Calculated properties

oxygen-vacancy–nitrogen complex near the interface of an amorphous HfO2 film on amorphous InGaZn4O7, 2.7 Å from interface 1 on the amorphous InGaZn4O7 side by r2SCAN (remark: one site in one model; a metastable level in HSE06; the glass itself may hold the carrier; includes a wider rearrangement of the stack; the same calculation in HSE06 missed its lab check) => transition level above valence band of amorphous InGaZn4O7 (+2/+1) 1.11 eV